DFT results

Task: estimate the r2SCAN+rVV10 result for the As1 Pd1 Rh1(1 0 1) surface [Pnma].
Answer: γ_surf 1.62 J/m²